Computed values

formula	space group	system	functional	remark	result	observed
CuAu-I ordered InGaAs2	P-4m2	+1% uniaxial strain along [001]	DFT (PBEsol)	-	lowest zone-centre optic mode frequency (negative when imaginary) 58.34 1/cm; average lattice thermal conductivity at 300 K 17.93 W/m-K; κL perpendicular to c at 300 K 18.21 W/m-K; phonon thermal conductivity along the c-axis at 300 K 17.36 W/m-K; mean κ_lat of the monoisotopic crystal at T = 300 K 18.01 W/m-K	unstrained In0.5Ga0.5As (alloy, F-43m): thermal conductivity = 0.05 W/(cm K), or 5 W/(m K) (polycrystal, lattice part, minimum of the alloy series)
MnFe2Pt	I4/mmm	-	MACE-MPA-0 (machine-learned potential)	not the ground state; doubtful: it relaxed to a cell whose proportions differ from the given one's by over 8%; without LO-TO splitting	highest-frequency Γ mode without LO–TO splitting 236 1/cm	-
ZnAlPS	R3m	-	DFT (PBEsol)	-	static dielectric constant κ 9.9	-
Sn2GeSi	Fmm2	-1.5% biaxial strain in the (100) plane	DFT (PBEsol)	-	computed bandgap energy 0.00 eV	-
CaMgZn2Al	I-4m2	-1.5% biaxial strain in the (001) plane	DFT (r2SCAN)	-	electronic density of states near the Fermi level (within about 0.2 eV) 0.469 states/eV per atom; ⟨σ∥⟩ (tension positive) -1.317 GPa	-
A15 V3Sb	-	-	HSE12s	-	lowest zone-centre optic mode frequency (negative when imaginary) 106.2 1/cm	-
ZnPbP2	I-42d	+3% biaxial strain in the (001) plane, other dimensions held	DFT (PBEsol)	-	lowest zone-centre optic mode frequency (negative when imaginary) 62.66 1/cm	-
Ta2Zr	C2/m	-	DFT (r2SCAN)	-	volume 19.8 Å³ per atom	-
In2Al2N3As	Cmm2	at 1.5 GPa	MS2	-	volume 15.2 Å³ per atom	-
L12 TiCo3	Pm-3m	(110)-plane biaxial strain: -2.4%	DFT (PBEsol)	doubtful: the cells may be in different spin or electronic states, so their differences needn't come from the stated change	electronic density of states near the Fermi level (within about 0.2 eV) 1.304 states/eV per atom; Fermi-surface average of vF 2.468 10⁵ m/s; spin polarization near EF -14.70 %; E_strained − E_unstrained 7.123 meV/atom; ⟨σ∥⟩ (tension positive) -9.414 GPa	-
Rb2TeO3	P321	-	DFT (r2SCAN)	-	computed bandgap energy 3.89 eV	-
MgBe5S2Te4	P3m1	-	vdW-DF2	-	computed bandgap energy 1.00 eV	-
Ga2O3	Pbcn	+1% biaxial strain in the (010) plane, other dimensions held	DFT (r2SCAN)	-	E_strained − E_unstrained 3.082 meV/atom; ⟨σ∥⟩ (tension positive) 5.125 GPa	-
ZrNi4In	F-43m	-	DFT (PBEsol)	-	ΔEf -0.42 eV per atom	-
Ti2GaN	R3m	-	PBEsol+SOC	doubtful: it includes the strain energy of another functional's geometry	ΔEf -1.33 eV per atom	-
RhCu2Ga	P4/mmm	-	DFT (PBEsol)	-	lowest zone-centre optic mode frequency (negative when imaginary) 144.2 1/cm	-
Nb4TiMo3	P4/mmm	-	PET-MAD-S 1.6 (machine-learned potential)	-	volume 17.1 Å³ per atom	-
Mg2ZnO3	I4/mmm	-0.8% uniaxial strain along [001]	PET-OMat-S+D3(BJ) (machine-learned potential)	-	volume 9.5 Å³ per atom	-
Cu2GeS3	Cmc21	-	DFT (r2SCAN)	-	cell length a 11.09 angstrom; unit-cell parameter b 6.437 angstrom; lattice constant c 6.149 angstrom; calculated density 4.477 g/cm³; average nearest-neighbor distance 2.244 angstrom; closest interatomic contact involving copper 2.278 angstrom	Cu2GeS3 (tetragonal): density = 4.46 g/cm³ (experimental, not X-ray)
FrAgCu2Te2	C2/m	-	DFT (r2SCAN)	-	calculated density 5.314 g/cm³; average nearest-neighbor distance 2.740 angstrom; cell length a 10.06 angstrom; unit-cell parameter b 5.332 angstrom; lattice constant c 8.312 angstrom; β (conventional cell) 90.64 deg	-
Sr2IrRhN2	Pmmm	-	DFT (r2SCAN)	-	ΔEf -0.70 eV per atom	-
Li2CdGeSe2Te2	C2	-	vdW-DF3-opt2	-	mh* (harmonic average over directions) 0.442 m₀	-
SrCr2C2	I4/mmm	-	hybrid DFT (HSE06)	-	polycrystalline shear wave velocity 3.247 km/s; θD from elastic constants 438.2 K	-
NbPdCu4	F-43m	-	r2SCAN+SOC	-	volume 12.9 Å³ per atom	-